Crystal; Symmetry; System; Functional; Remark; Result
orthorhombic Bi4TeSO12; No. 21; -; DFT-PBEsol; doubtful: the cell and its end members may not have kept one structure; energy of mixing from Bi2TeO6 and Bi2SO6 in the Ccce structure 24.41 meV/atom
tetragonal SrC2; No. 139; under biaxial strain of -4.5% in the (001) plane, other dimensions fixed; DFT-PBEsol; -; calculated band gap 1.0 eV
tetragonal MgTaCo2; No. 123; (001) plane strained biaxially by +1.6%; DFT (LDA); -; "density of states within about 0.2 eV of the Fermi level 0.945 states/eV per atom; mean Fermi velocity 2.476 10⁵ m/s; spin polarisation near the Fermi level 8.98 %; largest spin moment on one atom 0.148 μB"
VN; P-62m; on the lattice of TiN; DFT-PBEsol; -; density of states within about 0.2 eV of the Fermi level 0.394 states/eV per atom
monoclinic Ga2Al4N3As3; No. 8; uniaxially strained by +0.8% along [100]; DFT-PBEsol; -; "lattice constant a 13.43 Å; lattice constant b 3.532 Å; lattice constant c 8.431 Å; density 4.428 g/cm³; mean distance to the nearest neighbour 2.091 Å; shortest distance from N to its first shell of neighbours 1.873 Å"
B2 PtAl; No. 221; -; PET-OMAD-S (machine-learned potential); -; volume 14 Å³ per atom
orthorhombic Y2Pt2In; No. 71; -; DFT-r2SCAN; -; "density 10.32 g/cm³; mean distance to the nearest neighbour 2.788 Å; lattice constant a 4.553 Å; lattice constant b 5.820 Å; lattice constant c 8.290 Å; mean distance from the Pt site to its 10 nearest neighbours 2.972 Å"
orthorhombic ZrNbWPd; No. 71; uniaxially strained by -2% along [010]; DFT-r2SCAN; -; "density of states within about 0.2 eV of the Fermi level 0.702 states/eV per atom; energy relative to the unstrained cell 3.101 meV/atom; uniaxial stress, positive in tension -3.177 GPa"
MgTiN2; R-3m; +1% biaxial strain in the (0001) plane; DFT-HSE06; -; "calculated smallest direct gap 2.561 eV; energy relative to the unstrained cell 3.111 meV/atom; mean in-plane stress, positive in tension 5.765 GPa"
monoclinic Cu2CdGeSeTe3; No. 8; under biaxial strain of +1.5% in the (001) plane, other dimensions fixed; optB86b-vdW; -; density of states within about 0.2 eV of the Fermi level 0.061 states/eV per atom
cubic Nb2CrMn; No. 225; uniaxially strained by -2% along [001]; DFT-r2SCAN; -; calculated band gap 0.0 eV
tetragonal Al2TeSe4; No. 87; uniaxially strained by -2% along [110]; DFT-HSE06; -; calculated smallest direct gap 2.624 eV
monoclinic ScSBr; No. 12; -; r2SCAN+D3(BJ); -; "lattice constant a 13.30 Å; lattice constant b 4.173 Å; lattice constant c 7.131 Å; density 3.108 g/cm³; mean distance to the nearest neighbour 2.504 Å; β of the conventional cell 122.1 °"
orthorhombic InGa5NPSb4; No. 25; -; DFT-PBEsol; -; "transverse speed of sound in a polycrystal 2.438 km/s; elastic Debye temperature 278.9 K"
Sn3SeS5; P3m1; -; evGW0@r2SCAN; -; calculated smallest direct gap 2.392 eV
ZnO; F-43m; +1.6% biaxial strain in the (110) plane, other dimensions held; MACE-MPA-0 (machine-learned potential); -; "energy relative to the unstrained cell 5.614 meV/atom; mean in-plane stress, positive in tension 4.359 GPa"
CaInCl3; Cmcm; -; DFT-PBEsol; -; volume 27 Å³ per atom
rhombohedral CdSbSe3; No. 148; -; HSE06+D3(BJ); without LO-TO splitting; highest zone-center phonon 271 cm⁻¹
triclinic LuMoO4Cl; No. 2; (001) plane strained biaxially by -1%; DFT-PBEsol; -; "energy relative to the unstrained cell 1.564 meV/atom; mean in-plane stress, positive in tension -1.505 GPa"
GaS2; P1; -; PET-OMAD-S (machine-learned potential); -; volume 22 Å³ per atom
tetragonal AgCd2GaTe4; No. 121; under biaxial strain of +1% in the (001) plane, other dimensions fixed; DFT-PBEsol; -; calculated band gap 0.4 eV
monoclinic ordered Na0.25Li0.75HSe; No. 5; -; r2SCAN+D3(BJ); -; "mean electronic relative permittivity 3.147; long-wavelength refractive index (mean over directions) 1.774"
orthorhombic SiSO; No. 24; -; HSE06+BSE; -; "binding energy of the lowest direct exciton 0.701 eV; refractive index at 589 nm with excitons 2.045"
tetragonal ZrNbTa2Ge2; No. 99; -; DFT-PBEsol; -; formation energy -0.5 eV per atom
trigonal SnBi4O7; No. 164; -; r2SCAN+rVV10; -; density of states within about 0.4 eV of the Fermi level 0.106 states/eV per atom
CoMn; Pm-3m; -; HSEsol; -; calculated band gap 0.0 eV
B19 MoRh; -; -; PBEsol+DMFT; -; "largest lasting moment of a d shell in the paramagnet 0.087 μB; largest instantaneous moment of a d shell 1.787 μB; mass enhancement of the quasiparticles 1.136"
TaRuCo; P63/mmc; at 6 GPa; PET-OMat-S (machine-learned potential); -; volume 14 Å³ per atom
monoclinic Cs5F4Cl; No. 12; sheared by +1.12% between the [100] and [010] axes; DFT-r2SCAN; -; "energy relative to the unstrained cell 0.171 meV/atom; shear stress 0.163 GPa"
rhombohedral SrScInSnO6; No. 146; -; DD-PBE0; -; calculated smallest direct gap 4.959 eV
K4IBrCl2F4; Amm2; -4.5% biaxial strain in the (001) plane, other dimensions held; PET-OMAD-S (machine-learned potential); -; "energy relative to the unstrained cell 16.70 meV/atom; mean in-plane stress, positive in tension -2.916 GPa"
tetragonal Cs2TlVSe4; No. 121; -; DFT-r2SCAN; -; calculated band gap 1.9 eV